First-principles data

formula	space group	functional	compression modulus [GPa]
Hf₄O	Pm3̄m, No. 221	PBEsol	149
NaLiH2	P4/mmm	PBEsol	29
V3Mo5	Im-3m	PET-OMAD-S (machine-learned potential)	229
Mg₄SiGeO₈	I4̄, No. 82	PBEsol	44